formula & system & method & remark & shortest bond from adsorbate H to surface Ru [Å] & longest Ru-C bond length within the adsorbate [Å] & longest C-C bond length within the adsorbate [Å] \\
\hline
Ru(EtCp)(dmpd) adsorbed on Ru(0001) precovered with 10.1 H per nm² & 1.59 nm² cell, dmpd: 2,4-dimethylpentadienyl & rev-vdW-DF2 & the search may have missed a lower arrangement of the layer & 2.00 & 2.22 & 1.53 \\